According to r²SCAN, CuInSnS4 (Imma) has an electronic permittivity by r2SCAN of 8.87.

At the r²SCAN level, Mg₂SnGeP₄ (I4̄, No. 82) shows an electronic permittivity by r2SCAN of 8.27.

According to r²SCAN, Ca₂NdTaO₆ (P2₁, No. 4) has an electronic permittivity by r2SCAN of 4.03.

At the r²SCAN level, Cu₃SbS₃ (P2₁2₁2₁, No. 19) shows an electronic permittivity by r2SCAN of 9.29.